Calculated properties

orthorhombic RbPbGaTe3 (space group Cmcm, orthorhombic); r²SCAN+rVV10; average Bader charge of Rb: 0.80 e; average Bader charge of Pb: 0.78 e; average Bader charge of Ga: 0.65 e; average Bader charge of Te: -0.74 e
YRh4Ge6 (space group I-42m); r²SCAN; plasma energy: 2.94 eV; Fermi velocity vF (rms): 4.31 ×10⁵ m/s; ρ0 × λ: 26.5 ×10⁻¹⁶ Ω m²; minimum plasma frequency: 1.37 eV; largest principal plasma frequency: 3.47 eV; resistivity × MFP along the best axis: 19.5 ×10⁻¹⁶ Ω m²